First-principles data

Cd2GeSiAs4 in I-4, at 3 GPa | DFT-HSE06 | volume: 23.6 Å³ per atom
Sn3Pt2S8Se2 in P3m1 | HSE06+D3(BJ) | volume: 20.5 Å³ per atom